DFT results

Within r²SCAN+rVV10, (cyclopentadienyl)tris(dimethylamido)hafnium adsorbed on a full inhibitor layer of trimethoxy(propyl)silane (bound by Si(nPr)(OMe)3 → SiC5H13O2* + CH2O* + ½ H2; 2.0 per nm²), less one molecule per cell, on W(110) (clean surface) (1.48 nm² supercell) (remark: the reference layer relaxed to a lower form) is found to have a minimum interatomic distance between C of the adsorbed molecule and W of the substrate surface of 2.27 Å, a z(Hf, precursor) − z(top heavy atom, undisturbed layer) of -0.6 Å and a Bader net charge of the adsorbate of -1.03 e.